Calculated properties

With r2SCAN meta-GGA, we obtain for a neutral V-on-Mg antisite (site 1 of 3) in Mg6VFeO8 [P4/mmm] (32-atom cell) (remark: doubtful) a near-Fermi-level density of states (DOS, window half-width ≈ 0.4 eV) of 0.191 states/eV per atom and a spin polarization near the Fermi level of 37.37 %.
Calculations on a N atom occupying an O lattice site (N_O) (2-fold site) in IrCu2O5 [No. 15] (1 in every 30 substituted) with GGA-PBEsol yield a near-Fermi-level density of states (DOS, window half-width ≈ 0.4 eV) of 0.673 states/eV per atom.
With GGA-PBEsol, we obtain for a neutral vacant Ta site (Va_Ta) in Hf2Ta2C3N [No. 47] (32-atom host supercell) a near-Fermi-level density of states (DOS, window half-width ≈ 0.4 eV) of 0.225 states/eV per atom.
With GGA-PBEsol, we obtain for a Nb atom occupying a Ge lattice site (Nb_Ge) in L12 Ni3Ge (1 in every 8 substituted) a near-Fermi-level density of states (DOS, window half-width ≈ 0.4 eV) of 0.595 states/eV per atom.
With r2SCAN meta-GGA, we obtain for a neutral vacant As site (Va_As) (5-fold site) in HfZrGe2As2 [No. 99] (24-atom host supercell) a near-Fermi-level density of states (DOS, window half-width ≈ 0.4 eV) of 0.359 states/eV per atom.
Calculations on a neutral Al vacancy (5-fold site) in CaRh2Al2 [P4/nmm] (30-atom cell) with r2SCAN meta-GGA yield a near-Fermi-level density of states (DOS, window half-width ≈ 0.4 eV) of 0.384 states/eV per atom.
Calculations on a neutral P-on-Pt antisite (P_Pt) (11-fold site) in Pt5CdP [No. 123] (28-atom host supercell) with mTASK yield a near-Fermi-level density of states (DOS, window half-width ≈ 0.4 eV) of 0.285 states/eV per atom.
Calculations on Ag2RhI6 [No. 148] with HISS+SOC yield a near-Fermi-level density of states (DOS, window half-width ≈ 0.4 eV) of 0.587 states/eV per atom.
With HSE06 hybrid DFT, we obtain for an Ag atom occupying a Ti lattice site (Ag_Ti) (next to 12 Co and 4 Ti) in Ti3NbCo8 [No. 8] (1 in every 9 substituted) a near-Fermi-level density of states (DOS, window half-width ≈ 0.4 eV) of 0.858 states/eV per atom.
Calculations on Pt substituting for Al (6-fold site) in δ-Al3Ni2 [P-3m1] (1 in 18) with GGA-PBEsol yield a near-Fermi-level density of states (DOS, window half-width ≈ 0.4 eV) of 0.381 states/eV per atom.
Calculations on a Ni atom occupying an Ag lattice site (Ni_Ag) in BaSrPdAg [No. 216] (1 in every 8 substituted) with HSEsol yield a near-Fermi-level density of states (DOS, window half-width ≈ 0.4 eV) of 0.428 states/eV per atom.
With GGA-PBEsol, we obtain for an Ir atom occupying a Rh lattice site (Ir_Rh) (4-fold site) in MnRh5Se8 [No. 119] (1 in every 10 substituted) a near-Fermi-level density of states (DOS, window half-width ≈ 0.4 eV) of 0.516 states/eV per atom, a spin polarization near the Fermi level of 3.55 %, a net spin magnetic moment per cell of 4.738 μ_B and a largest local magnetic moment (spin contribution) of 3.224 μ_B.